Within r2SCAN, LiURuO6 [P-31c, trigonal] is found to have an electron occupation of the 2p subshell per oxygen atom of 4.7 and a centroid of the occupied O 2p PDOS (E_VBM = 0) of -2.84 eV.
CaYMg2 [Fm-3m, cubic] was studied in r2SCAN, where its electron occupation of the 4d subshell per yttrium atom equals 2.6 and its mean energy of the filled yttrium 4d states measured from the Fermi level equals -0.99 eV.
Cs2KU2O7 [Cmcm, orthorhombic] was studied in r²SCAN+U, where its electron occupation of the 5f subshell per uranium atom equals 2.5, its centroid of the occupied U 5f PDOS (E_VBM = 0) equals -2.20 eV, its electron occupation of the 2p subshell per oxygen atom equals 4.7 and its centroid of the occupied O 2p PDOS (E_VBM = 0) equals -2.79 eV.
Sc11Sb3O24 [P1, triclinic] was studied in r2SCAN, where its electron occupation of the 3d subshell per scandium atom equals 1.2, its centroid of the occupied Sc 3d PDOS (E_VBM = 0) equals -2.32 eV, its electron occupation of the 5s subshell per antimony atom equals 0.7, its centroid of the occupied Sb 5s PDOS (E_VBM = 0) equals -7.63 eV, its electron occupation of the 5p subshell per antimony atom equals 1.0 and its centroid of the occupied Sb 5p PDOS (E_VBM = 0) equals -4.44 eV.